DFT results

We ran optB88-vdW//rev-vdW-DF2 on the reaction cyclo[C(CHC)CCCHCHCH]* → CCHCHCHC(C)CHC* on Ru(10-11) (remark: not checked against measurements) and found that its reaction energy with each species adsorbed separately is -0.25 eV.
We ran rev-vdW-DF2 on CF$_{3}$ on NH-terminated TiN(111), with 1 ML NH in the next-layer N sites (coverage 1.08 per nm², intact) (remark: an idealized termination; a bond of the surface opens) and found that its shortest bond length between an C atom of the adsorbate and an N atom of the surface is 1.35 angstrom.
We ran r2SCAN+rVV10 on a free-standing (001) film of 4 cation layers cut from monoclinic (P21/c) HfO2 (bare) (remark: not checked against measurements) and found that its average cation Bader charge in cation layer 1 from the surface (averaged over both surfaces) is 2.59 e and its average cation Bader charge in cation layer 2 from the surface (averaged over both surfaces) is 2.65 e.
We ran HISS on O vacancy in the vicinity of the a-InGaZnO$_{4}$/a-Al$_{2}$O$_{3}$ interface (0.7 Å into the amorphous InGaZnO4 from interface 2, at a site bonded to 1 Al + 1 Ga + 1 In) (remark: one site in one model; a metastable level in HSE06; the same calculation in HSE06 missed its lab check) and found that its Fermi level above the amorphous InGaZnO$_{4}$ VBM at which charge states +1 and 0 have equal formation energy is 2.38 eV.
When LiC6 [P6/mmm] (r2SCAN structure) is calculated with r2SCAN meta-GGA, the ballistic conductance per unit area across the (0001) plane is 0.313 ×10¹⁵ S/m², the ballistic conductance per unit area across the (10$\bar{1}$0) plane is 0.712 ×10¹⁵ S/m², the ballistic conductance per unit area across the (11$\bar{2}$0) plane is 0.704 ×10¹⁵ S/m² and the ballistic conductance per unit area across the (10$\bar{1}$1) plane is 0.542 ×10¹⁵ S/m².
When the reaction CH2CCCHCHC* → CHCCCHCHC* + H* on Al/Ir-terminated IrAl(110) is calculated with RPBE//rev-vdW-DF2 (remark: not checked against measurements), the reaction energy with each species adsorbed separately is 0.24 eV.
We ran ωB97M-V//PBE0-D3(BJ) on the gas-phase reaction PH2(NiPr2) → PH2 + NiPr2 (remark: not checked against measurements) and found that its bond dissociation enthalpy, ΔH_298 is 272.9 kJ mol⁻¹, its G(products) − G(reactants) at 298 K and 1 bar is 220 kJ mol⁻¹, its G(products) − G(reactants) at 500 K and 1 bar is 183 kJ mol⁻¹ and its G(products) − G(reactants) at 700 K and 1 bar is 147 kJ mol⁻¹.
When O on C's site next to a vacancy of C in 4H-SiC [P63mc] (4H polytype, charge +2, on the C site with 4 Si at 1.89 Å and the C site with 4 Si at 1.88 to 1.90 Å) is calculated with r2SCAN meta-GGA (remark: the vacancy's electrons may be shared out unevenly), the net Bader charge of one carbon atom located 3.5 Å from the centre of the defect is -2.67 e, the net Bader charge of one silicon atom located 3.5 Å from the centre of the defect is 2.12 e, the net Bader charge of one carbon atom located 3.8 Å from the centre of the defect is -2.74 e, the ⟨q$_{Bader}$⟩ over 2 C atoms at 4.1 Å from the defect centre is -2.69 e, the ⟨q$_{Bader}$⟩ over 2 C atoms at 4.3 Å from the defect centre is -2.73 e and the net Bader charge of one carbon atom located 4.7 Å from the centre of the defect is -2.68 e.